First-principles data

Calculations on InAsAl<sub>2</sub>N<sub>4</sub> (P-42m) with r2SCAN yield a theoretical band-gap energy of 0.00 eV.
Calculations on zircon-type ScPO<sub>4</sub> (+1.5% uniaxial strain along [110], other dimensions held) with r2SCAN (remark: doubtful) yield a hole conductivity effective mass (directional harmonic mean) of 2.581 m_e.